First-principles data

Calculations on a Mg dopant on a Zr site next to a N dopant on an O site (MgZr–NO) in m-zirconium dioxide (in its lowest form at each charge) with HSE06 hybrid DFT (remark: not checked against measurements) yield a relaxation volume of the defect with charge +1, electron chemical potential at the VBM of 2.7 Å³, a relaxation volume of the defect with charge +1, electron chemical potential at the CBM of 2.1 Å³, a dΔE_f/dε for (001) in-plane biaxial strain (positive in tension), q = +1, εF = 0 at the VBM of -108 meV/% and a strain sensitivity of the charged-state formation energy at the VBM, q = +1, uniaxial tensile stress along [100], signed per unit tensile strain of -76 meV/%.
With r2SCAN meta-GGA, we obtain for an Y dopant on a Zr site next to an O-site vacancy (YZr–VO) in ordered Hf0.5Zr0.5O2 in #7 (an ordered alloy, in its lowest form at each charge) (remark: not checked against measurements) a relaxation volume of the defect with charge +2, electron chemical potential at the VBM of 5.4 Å³ and a relaxation volume of the defect with charge +2, electron chemical potential at the CBM of 9.5 Å³.
Calculations on a F dopant on an O site next to an O-site vacancy (FO–VO) in zircon-type ZrSiO4 (in its lowest form at each charge) with r2SCAN meta-GGA (remark: not checked against measurements) yield a relaxation volume of the defect with charge -1, electron chemical potential at the VBM of 0.0 Å³, a relaxation volume of the defect with charge -1, electron chemical potential at the CBM of -4.4 Å³, a dΔE_f/dε for (001) in-plane biaxial strain (positive in tension), q = -1, εF = 0 at the VBM of -13 meV/%, a strain derivative of the defect formation energy for uniaxial stress along [100] (tensile strain positive), charge state -1, EF at the VBM, minimum over defect orientations of -27 meV/% and a max. dE_f/dε over orientations (uniaxial stress ∥ [100], tensile ε > 0, q = -1, EF = E_VBM) of 15 meV/%.
With DD-r2SCAN, we obtain for a Li dopant on an Al site next to a Zn dopant on an Al site (LiAl–ZnAl) in wurtzite aluminum nitride (in its lowest form at each charge) (remark: the pair may not be bound; not checked against measurements) a relaxation volume of the defect with charge -2, electron chemical potential at the VBM of 8.0 Å³, a relaxation volume of the defect with charge -2, electron chemical potential at the CBM of -6.0 Å³, a dΔE_f/dε for (001) in-plane biaxial strain (positive in tension), q = -2, εF = 0 at the VBM of -428 meV/%, a strain derivative of the defect formation energy for uniaxial stress along [100] (tensile strain positive), charge state -2, EF at the VBM, minimum over defect orientations of -154 meV/% and a max. dE_f/dε over orientations (uniaxial stress ∥ [100], tensile ε > 0, q = -2, EF = E_VBM) of -151 meV/%.
Calculations on an Y dopant on an Al site next to an Al-site vacancy (YAl–VAl) in α-aluminum oxide (in its lowest form at each charge) with HSE06 hybrid DFT (remark: not checked against measurements) yield a relaxation volume of the defect with charge -1, electron chemical potential at the VBM of 16.2 Å³, a relaxation volume of the defect with charge -1, electron chemical potential at the CBM of 8.0 Å³, a dΔE_f/dε for (001) in-plane biaxial strain (positive in tension), q = -1, εF = 0 at the VBM of -360 meV/%, a strain derivative of the defect formation energy for uniaxial stress along [100] (tensile strain positive), charge state -1, EF at the VBM, minimum over defect orientations of -211 meV/% and a max. dE_f/dε over orientations (uniaxial stress ∥ [100], tensile ε > 0, q = -1, EF = E_VBM) of -40 meV/%.
Calculations on an As dopant on a Si site next to a Sc dopant on a Si site (AsSi–ScSi) in 4H-silicon carbide in #186 (in its lowest form at each charge) with HSE06 hybrid DFT (remark: not checked against measurements) yield a defect relaxation volume for q = 0 of 11.6 Å³, a dE_f/dε for biaxial strain in the (001) plane, tension positive, q = 0 of -355 meV/% and a strain coefficient of the formation energy for uniaxial stress along [100], tension positive, charge state q = 0 of -140 meV/%.
With DD-r2SCAN, we obtain for a S dopant on a N site next to a N-site vacancy (SN–VN) in wurtzite gallium nitride (in its lowest form at each charge) (remark: the pair may not be bound; not checked against measurements) a relaxation volume of the defect with charge +2, electron chemical potential at the VBM of 12.3 Å³, a relaxation volume of the defect with charge +2, electron chemical potential at the CBM of 24.4 Å³, a dΔE_f/dε for (001) in-plane biaxial strain (positive in tension), q = +2, εF = 0 at the VBM of -267 meV/%, a strain derivative of the defect formation energy for uniaxial stress along [100] (tensile strain positive), charge state +2, EF at the VBM, minimum over defect orientations of -115 meV/% and a max. dE_f/dε over orientations (uniaxial stress ∥ [100], tensile ε > 0, q = +2, EF = E_VBM) of -69 meV/%.
With HSE06 hybrid DFT, we obtain for a Ga dopant on a Mg site next to the H interstitial (Ga_Mg–H_i) in B1 magnesium oxide (in its lowest form at each charge) (remark: not checked against measurements) a relaxation volume of the defect with charge -2, electron chemical potential at the VBM of 26.2 Å³, a relaxation volume of the defect with charge -2, electron chemical potential at the CBM of 5.6 Å³, a dΔE_f/dε for (001) in-plane biaxial strain (positive in tension), q = -2, εF = 0 at the VBM of -372 meV/%, a strain derivative of the defect formation energy for uniaxial stress along [110] (tensile strain positive), charge state -2, EF at the VBM, minimum over defect orientations of -178 meV/% and a max. dE_f/dε over orientations (uniaxial stress ∥ [110], tensile ε > 0, q = -2, EF = E_VBM) of -177 meV/%.
Calculations on Mg on Si's site next to Ti on Si's site in beta-Si3N4 in P63/m (in its lowest form at each charge) with DD-r2SCAN (remark: not checked against measurements) yield a relaxation volume of the defect with charge -1, electron chemical potential at the VBM of 16.6 Å³ and a relaxation volume of the defect with charge -1, electron chemical potential at the CBM of 14.3 Å³.
Calculations on In on the As site (InAs) in CuAu-I ordered In0.5Ga0.5As (an ordered alloy, in its lowest form at each charge) with HSE06 hybrid DFT (remark: the spin is unsure; not checked against measurements) yield a relaxation volume of the defect with charge +1, electron chemical potential at the VBM of 16.2 Å³, a relaxation volume of the defect with charge +1, electron chemical potential at the CBM of 32.8 Å³, a dΔE_f/dε for (001) in-plane biaxial strain (positive in tension), q = +1, εF = 0 at the VBM of -73 meV/%, a strain coefficient of the formation energy (tension positive) for uniaxial loading along [100] of the tetragonal cell with free lateral relaxation, most negative or least positive over orientations, charge +1, Fermi level at EV of -115 meV/% and a formation energy change per unit tensile strain under uniaxial stress along [100] (tetragonal axes), highest value over orientations, q = +1, EF at the valence band maximum of 43 meV/%.
With r2SCAN meta-GGA, we obtain for the S interstitial (S_i) in AlTiN2 in #141 (another low site, S takes a site of N and pushes that atom out, S next to 3 Al and 3 Ti and 3 N, host N displaced off the lattice sites, 0.07 Å from the nearest ideal N site) (remark: rough, from a coarse k-mesh) a defect relaxation volume of 21.8 Å³.
With r2SCAN meta-GGA, we obtain for S on O's site next to S on O's site in beta-Ga2O3 in C2/m (in its lowest form at each charge) (remark: not checked against measurements) a relaxation volume of the defect with charge +2, electron chemical potential at the VBM of 19.4 Å³, a relaxation volume of the defect with charge +2, electron chemical potential at the CBM of 33.8 Å³, a dΔE_f/dε for (001) in-plane biaxial strain (positive in tension), q = +2, εF = 0 at the VBM of -181 meV/% and a strain sensitivity of the charged-state formation energy at the VBM, q = +2, uniaxial tensile stress along [100], signed per unit tensile strain of 6 meV/%.
With HSE06 hybrid DFT, we obtain for a Sr dopant on a Hf site next to an Y dopant on a Hf site (SrHf–YHf) in ferroelectric orthorhombic hafnia (in its lowest form at each charge) (remark: the pair may not be bound; not checked against measurements) a relaxation volume of the defect with charge -3, electron chemical potential at the VBM of 23.4 Å³, a relaxation volume of the defect with charge -3, electron chemical potential at the CBM of 19.2 Å³, a dΔE_f/dε for (001) in-plane biaxial strain (positive in tension), q = -3, εF = 0 at the VBM of -414 meV/% and a strain sensitivity of the charged-state formation energy at the VBM, q = -3, uniaxial tensile stress along [100], signed per unit tensile strain of -59 meV/%.
With DFT (PBEsol), we obtain for the Au interstitial (Au_i) in wurtzite beryllium oxide (in the lowest form on its migration path) (remark: a rival form or path lies close; not checked against measurements) a relaxation volume of the defect with charge +1, electron chemical potential at the VBM of 25.1 Å³ and a relaxation volume of the defect with charge +1, electron chemical potential at the CBM of 32.8 Å³.
With DD-r2SCAN, we obtain for a Hf dopant on an Y site next to a N dopant on an O site (HfY–NO) in bixbyite yttria (in its lowest form at each charge) (remark: not checked against measurements) a relaxation volume of the defect with charge -1, electron chemical potential at the VBM of -2.2 Å³ and a relaxation volume of the defect with charge -1, electron chemical potential at the CBM of -6.9 Å³.